Calculated properties

1. InMg2AgSe4 (Pmn2_1), temperature: 600, bands: hse06, carriers: electrons, doping: 19: strained cells' stresses (r²SCAN+rVV10) longitudinal modulus, as AMSET was given it 71 GPa
2. TaAg3S4 (P-43m): strained cells' stresses (r²SCAN) longitudinal modulus, as AMSET was given it 38 GPa